First-principles data

| Compound | Theory | Length of the new tungsten–hydrogen bond in the first reaction product [angstrom] | MBO of the newly formed W–H bond in product 1 | q_W (Hirshfeld, product 1) [e] | Al-Cl distance (new bond, second product) [angstrom] | BO_Mayer(Al–Cl) of the new bond in product 2 | Hirshfeld charge on Al in the second product [e] |
|---|---|---|---|---|---|---|---|
| gas-phase formation of WH4(O) and AlH2Cl from WH3(O)Cl and AlH3 via ligand exchange | ωB97X-D3(BJ) | 1.78 | 0.95 | 0.59 | 2.10 | 1.18 | 0.52 |